IrO₂ (iridium oxide) (space group P4₂/mnm), P diffusing interstitially, at the highest saddle for diffusion along [001], P next to 4 O and 4 Ir | r²SCAN | nearest P–O separation 2.14 Å | nearest P–Ir separation 2.43 Å | distance from P to the nearest ideal O lattice site 1.82 Å